## Cs4Au3As (Pmm2, #25)
r2SCAN meta-GGA results
Im ε_inter at ħω = 3 eV: 6.4
Im ε_inter at ħω = 5 eV: 4.1